DFT results

When a Si dangling bond (backed by three Si, a model of the Pb1 centre) with B in place of the Si near the interface of Si4O5N2 on a Si(001) substrate (1.1 Å from interface 2 on the Si side) is calculated with DFT-HSE06 (remark: one site in one model; not checked against measurements), the passivation reaction energy (negative if exothermic) exchanging atoms with α-rhombohedral B and Si (Fermi level at mid-gap of Si) is 0.11 eV.

We ran DFT-r2SCAN on a Si dangling bond (backed by two Si and one O) with B in place of the Si near the interface of HfO2 on Si(001) (distance from interface 1 0.5 Å, within Si, upper (001) face adjoining HfO2) (remark: one site in one model; not checked against measurements) and found that its passivation reaction energy (negative if exothermic) exchanging atoms with α-rhombohedral B and Si (Fermi level at mid-gap of Si) is 0.03 eV.